crystal & space group & case & method & surface formation energy [J/m^2] \\
\hline
Ta$_2$Ru$_3$Al & P4/mmm, #123 & (110) slab, 8.8 Å thick film & r2SCAN meta-GGA & 2.28 \\